Calculated properties

When an isolated pair of neutral Al and Mo atoms (lowest electronic state found, spin-unrestricted) is calculated with scalar-relativistic r2SCAN, the S² expectation value at an internuclear distance of 0.5 Å is 0.78, the S² expectation value at an internuclear distance of 0.6 Å is 0.77, the S² expectation value at an internuclear distance of 0.7 Å is 1.11, the S² expectation value at an internuclear distance of 0.8 Å is 0.80, the S² expectation value at an internuclear distance of 0.9 Å is 0.77 and the S² expectation value at an internuclear distance of 1 Å is 0.76.
When the isolated neutral Li–B diatomic system (lowest electronic state found, spin-unrestricted) is calculated with scalar-relativistic r2SCAN, the S² expectation value at an internuclear distance of 0.25 Å is 2.01, the S² expectation value at an internuclear distance of 0.3 Å is 2.01, the S² expectation value at an internuclear distance of 0.35 Å is 2.02, the S² expectation value at an internuclear distance of 0.4 Å is 2.02, the S² expectation value at an internuclear distance of 0.45 Å is 2.02 and the S² expectation value at an internuclear distance of 0.5 Å is 2.02.
We ran scalar-relativistic r2SCAN on the isolated neutral He–O diatomic system (lowest electronic state found, spin-unrestricted) and found that its S² expectation value at an internuclear distance of 0.6 Å is 0.00, its S² expectation value at an internuclear distance of 0.7 Å is 0.00, its S² expectation value at an internuclear distance of 0.8 Å is 0.00, its S² expectation value at an internuclear distance of 0.9 Å is 0.00, its S² expectation value at an internuclear distance of 1 Å is 0.00 and its S² expectation value at an internuclear distance of 1.1 Å is 0.00.
When the isolated neutral Co–Rh diatomic system (lowest electronic state found, spin-unrestricted) is calculated with scalar-relativistic r2SCAN, the S² expectation value at an internuclear distance of 1.3 Å is 2.16, the S² expectation value at an internuclear distance of 1.4 Å is 2.06, the S² expectation value at an internuclear distance of 1.5 Å is 2.02, the S² expectation value at an internuclear distance of 1.6 Å is 6.02, the S² expectation value at an internuclear distance of 1.8 Å is 6.03 and the S² expectation value at an internuclear distance of 2 Å is 6.05.
When the isolated neutral Ca–Co diatomic system (lowest electronic state found, spin-unrestricted) is calculated with scalar-relativistic r2SCAN, the S² expectation value at an internuclear distance of 1.1 Å is 0.75, the S² expectation value at an internuclear distance of 1.2 Å is 0.75, the S² expectation value at an internuclear distance of 1.3 Å is 0.75, the S² expectation value at an internuclear distance of 1.4 Å is 0.75, the S² expectation value at an internuclear distance of 1.5 Å is 0.76 and the S² expectation value at an internuclear distance of 1.6 Å is 0.76.
When the isolated neutral Li–Tc diatomic system (lowest electronic state found, spin-unrestricted) is calculated with scalar-relativistic r2SCAN, the S² expectation value at an internuclear distance of 1.4 Å is 6.01, the S² expectation value at an internuclear distance of 1.5 Å is 6.01, the S² expectation value at an internuclear distance of 1.6 Å is 6.01, the S² expectation value at an internuclear distance of 1.8 Å is 6.10, the S² expectation value at an internuclear distance of 2 Å is 6.11 and the S² expectation value at an internuclear distance of 2.2 Å is 6.16.
We ran scalar-relativistic r2SCAN on the isolated neutral He–Fe diatomic system (lowest electronic state found, spin-unrestricted) and found that its S² expectation value at an internuclear distance of 2 Å is 6.02, its S² expectation value at an internuclear distance of 2.2 Å is 6.02, its S² expectation value at an internuclear distance of 2.4 Å is 6.02, its S² expectation value at an internuclear distance of 2.6 Å is 6.02, its S² expectation value at an internuclear distance of 2.8 Å is 6.02 and its S² expectation value at an internuclear distance of 3 Å is 6.02.
When the isolated neutral Al–Co diatomic system (lowest electronic state found, spin-unrestricted) is calculated with scalar-relativistic r2SCAN, the S² expectation value at an internuclear distance of 1 Å is 0.24, the S² expectation value at an internuclear distance of 1.1 Å is 0.20, the S² expectation value at an internuclear distance of 1.2 Å is 0.15, the S² expectation value at an internuclear distance of 1.3 Å is 0.00, the S² expectation value at an internuclear distance of 1.4 Å is 2.04 and the S² expectation value at an internuclear distance of 1.5 Å is 2.06.